Computed values

* AlEt3 adsorbed on Si(100)-(2×1), with one H on each dimer atom, adsorbed as the whole molecule, 0.85 per square nanometre: r2SCAN+rVV10 d_min(Al_ads-H_surf) 1.97 Å, largest change in d(Al–C) from the free to the adsorbed molecule 0.016 Å
* molybdenum disilicide, [1-10] step on the (110) surface, C11b structure, unreconstructed, one layer high, from the vicinal (2 2 -1) surface with terraces 15.6 Å wide, lowest-energy edge termination in PBEsol at midway chemical potentials, whose least coordinated atom is Si with 5 neighbours, with 1 more Si atom per period than the crystal and its terraces would have, mean over the Si atoms with 8 neighbours within 3.13 Å: GGA-PBEsol outward displacement from the bulk position normal to the vicinal surface -0.01 Å, mean bond strain with respect to the bulk crystal -0.1 %
* methylated amorphous SiO2 with 2.8 × 10¹⁴ Si-CH3/cm² and 1.4 × 10¹⁴ OH/cm² (SiOCH model), reaction O-H* + Ru(chd)(CO)3 → O-Ru(CO)3(chd·H)* (Ru(chd)(CO)3 = tricarbonyl(1,3-cyclohexadiene)ruthenium), surface cell area 1.45 nm²: r2SCAN+rVV10 (remark: one patch of a glass that a learned potential made; the slab may have a lower form) d(H–C) of the new bond in the product 1.09 Å, d(Ru–O) of the new bond in the product 2.10 Å
* reaction IrO(hfac)* → Ir(hfac)* + O* on Ir(211), hfac: hexafluoroacetylacetonate: harmonic transition-state theory on rev-vdW-DF2 (remark: this method missed its lab check on barriers) log10(k1/s⁻¹), forward step, T = 200 °C 4.8, log10(k1/s⁻¹), forward step, T = 300 °C 6.0, log10(k1/s⁻¹), forward step, T = 400 °C 6.8, log10 of the reverse rate constant in s⁻¹ at 300 °C, per site at unit coverages 1.2
* Re at the Σ3 (111)[1-10] symmetric tilt grain boundary of bcc Mo, areal solute density 1/0.69 nm⁻²: r²SCAN (remark: this method missed its lab check) minimum segregation energy over all sites, relative to a substitutional site in bulk Mo (negative if bound) -0.48 eV
* gaseous C6F6, name: hexafluorobenzene: B2GP-PLYP-D3(BJ)//ωB97X-D3(BJ) vertical ionization energy 10.15 eV, adiabatic ionisation energy 9.77 eV, EA (adiabatic) 0.43 eV
* bare C54-TiSi2(001), reaction MoCl5 → MoCl4* + Cl* at a full inhibitor layer of acetylacetone (enol) (bound by Hacac → C5H7O2* + H*; 2.6 per nm²), 1.57 nm² cell, gas at 10 Pa: transition-state theory on optB88-vdW//r2SCAN+rVV10 (remark: not checked against measurements; an unconfirmed saddle; each molecule is taken to wait as the bound ion; its electronic state is in doubt; other bonds change too; the adsorbed precursor is ionized, so this holds only at about one per cell; the inhibitors move aside, over an unknown barrier; the product can fall back, so it assumes a further step that takes 1 s; the slab has a lower form; with estimated vibrations) log10 of net reaction events per site per second at 250 °C, disregarding competing reactions -2.1, log10 of net reaction events per site per second at 400 °C, disregarding competing reactions -1.7, log10 of net reaction events per site per second at 550 °C, disregarding competing reactions -2.1
* IGZO in P2/m, N_i defect, Ga and Zn ordered in rows, charge +2, C1 symmetry, local vibrational mode: the 3rd highest of 3 found about its light atoms, mostly of atoms other than the defect's N: PBEsol at r2SCAN's lattice (remark: its lab check passed, but had no case like this; further local modes may be missing) ν_harm 745 cm-1
* amorphous indium gallium oxide with an atomic In:Ga ratio of 1:2, O atom (bonded to 1 In and 2 Ga; 4.00 Å from the defect) at an O vacancy holding one H (charge -1; as H on metal; the missing O was bonded to 4 Ga; nearest metals Ga at 1.7 Å, Ga at 2.0 Å, Ga at 2.2 Å, Ga at 2.2 Å and Ga at 3.3 Å): HSE06 on r2SCAN geometries (remark: such values missed their lab check; a learned potential made the glass; it may ionize in a larger cell; metals trap two of the electrons, and in HSE06 such forms are almost never as stable as charge +1) ¹⁷O NMR quadrupolar coupling parameter C_Q 4.44 MHz
* amorphous Al2O3 surface at a coverage of 7.2 F atoms per nm², surface Al atom (bonded to 4 O and F, and to Cl of the adsorbate; 1.7 Å below the adsorbate-free surface's top heavy atom) beside intact adsorbed ZrCl4, 0.90 nm⁻² coverage: HSE06 ΔSCF on r2SCAN+rVV10 geometries (remark: its lab check passed, but had no case like this; one small patch, and a learned potential made the glass; the surface is metastable, as it has a lower form; its calibration, in a metal, may not carry over; a bond of the surface opens) Al 2p3/2 XPS binding energy referred to the vacuum level of the surface before adsorption and calibrated to a single measured peak 81.64 eV
* gaseous RhI3: ωB97M-V//PBE0-D3(BJ) ground-spin-state multiplicity 1
* bare (100) face of TiN, reaction triazole → C2H2N3* + H* (by N-H scission, with the H going to the surface's N; triazole = 1,2,4-triazole), 1.16 nm² surface unit cell, gas-phase pressure of 10 Pa: transition-state theory on optB88-vdW//r2SCAN+rVV10 (remark: r2SCAN+rVV10 missed its lab check on sticking probabilities) Arrhenius activation energy of the reaction from the adsorbed state at 250 °C 0.18 eV, log10(k/s⁻¹) from the adsorbed state at 250 °C 11.1, decadic logarithm of the reverse reaction rate constant, k in s⁻¹, at 250 °C 9.8, log10 of the forward rate per site in s⁻¹ at 250 °C, ignoring the reverse reaction 4.4
* (-111)-oriented monoclinic HfO2 after surface hydroxylation (2.3 × 10¹⁴ terminal and 2.3 × 10¹⁴ bridging OH groups/cm²), Cl atom (bonded to Zr, and to Hf of the surface; one of 2 alike) of intact adsorbed ZrCl4, 0.76 nm⁻² coverage: r2SCAN ΔSCF on r2SCAN+rVV10 geometries (remark: not checked against measurements; at best metastable, as a reacted form is lower; a bond of the surface opens) Cl 2p3/2 BE shift (reference: Cl attached to Zr in ZrCl4 vapor) -2.31 eV, initial-state contribution to the Cl 2p3/2 core-level shift relative to Cl bonded to Zr in gas-phase ZrCl4 -1.07 eV, screening contribution to the Cl 2p3/2 binding energy shift with respect to Cl bound to Zr in gaseous ZrCl4 -1.24 eV
* isolated neutral Ag–Ta atom pair, lowest state found, E(AB) − E(A) − E(B): scalar-relativistic r2SCAN (remark: not checked against measurements; lacks spin-orbit coupling, which matters here) pair potential V(r) at r = 1.8 Å 5.543 eV, pair potential V(r) at r = 2 Å 1.225 eV, pair potential V(r) at r = 2.2 Å -0.735 eV, pair potential V(r) at r = 2.4 Å -1.511 eV
* amorphous GeS2, one He atom, at one cell's bottleneck, centred 2.71 Å from the nearest atom of the undisturbed glass, closest contact He to S 2.75 Å: r2SCAN+rVV10 (remark: not checked against measurements; a learned potential made the glass) overall permeation barrier along the optimal minimum-energy path (MEP) through the glass, referenced to the isolated gas species 0.14 eV, diffusion energy barrier ΔE_diff (top of the easiest pathway through the glass, with the lowest-energy site as zero) 0.17 eV, zero-point energy correction to the permeation barrier 0.03 eV
* hydroxylated MgO(111), with 13.1 bridging OH per nm², band of the O-H stretch of OH bonded to three Mg (4 modes per cell) at the reacting site before the step O-H* + SiMe3(NMe2) → O-SiMe3* + HNMe2, 0.9 nm² surface cell: GGA-PBEsol (remark: not checked against measurements; rough, from few k-points) IIR per cell (in-plane, x + y) 0.0 km/mol
* the gas-phase dissociative ionization e⁻ + HfCl3(NSi2H6) → HfCl2(NSi2H6)⁺ (rearranged) + Cl + 2 e⁻: B2GP-PLYP-D3(BJ)//ωB97X-D3(BJ) (remark: not checked against measurements) Eth (thermochemical, 0 K) 11.54 eV
* gaseous SnMe3(OMe), name: methoxotrimethyltin: r2SCAN-D4//ωB97X-D3(BJ) (remark: not checked against measurements) vertical ionization energy 8.63 eV, adiabatic ionisation energy 8.31 eV
* C segregated to the coincidence interface between Mo(110) and N-terminated wurtzite AlN(000-1), 1 solute per 0.84 nm², 6:5 surface unit cell match, twist angle 19.5°, AlN strain 1.4% and -0.6%: RPBE (remark: not checked against measurements; an idealized interface, with no sites tried inside the AlN) segregation energy at the most stable site, relative to an interstitial site in bulk Mo (negative = favorable segregation) -1.26 eV
* pre-abstraction complex for InCl3 + SiH3 → InCl2 + SiH3Cl (gas phase), multiplicity = 2: ωB97M-V//ωB97X-D3(BJ) (remark: not checked against measurements) 298 K enthalpy referenced to the isolated reactants -42.5 kJ/mol
* aqueous oxidation of the Si-Si bond of SiH3-SiH3 (a cluster model of silicon) by H2SO5, 3 more explicit waters, c(etchant) = 1 mol/L, etchant preassembled, oxidation in one step: r2SCAN-D4/SMD//B3LYP-D4 (remark: this method missed its lab check) G_rel of the reactant complex (RC) at 25 °C, with the infinitely separated reactants set to zero 28.2 kJ/mol, Gibbs energy of the transition state relative to the separated reactants (2 Si-O bonds form, Si-Si breaks, O-O breaks and 2 H transfers, 25 °C) 82.9 kJ/mol, ΔG of the product complex vs. separated reactants (25 °C) -461.5 kJ/mol
* Ru(C5H8NO4)(OH)(H2O)3⁺ (aq), octahedral, doublet, ligand bound by 1 amine N and 1 carboxyl O, protonated at carboxyl O; ligand, in any protonation state: L-glutamate: B3LYP-D4/C-PCM with no outer waters r(O–H) for the most positive H 0.972 Å, zero-point vibrational energy 614.2 kJ/mol, number of atoms directly bonded to the ruthenium atom 6
* aqueous cleavage of the Sn-O bond of Sn(OH)3-OSn(OH)2CH3 (a cluster model of a tin-oxo resist) by acid hydrolysis with H3O⁺, hydrolytic pathway, 1 M etchant, 3 added explicit waters: r2SCAN-D4/SMD//B3LYP-D4 (remark: this method missed its lab check; the change with temperature is unreliable; the metal has fewer neighbors than in many solids, so may react far more easily than its film; the metal may hold too few waters; ωB97M-V's barriers on metals are below measured ones; forms with a further bridge, which can be much lower, were left out) log10 of the reaction rate per bond in 1/s from the Eyring equation at 80 °C with 1 M etchant 3.6, log10 of the reaction rate per bond in 1/s from the Eyring equation at 160 °C with 1 M etchant 5.3
* gas-phase reaction Al(OH) → Al + OH: PBE0-D3(BJ) reactant Al-O distance to the leaving group 1.678 Å, total Wiberg-Mayer bond order to the dissociating ligand 0.96, relaxed bond stiffness (inverse compliance) of the bond being cleaved 264 N/m, QTAIM charge of the leaving ligand in the reactant -0.89 e, unrelaxed electronic dissociation energy 531 kJ/mol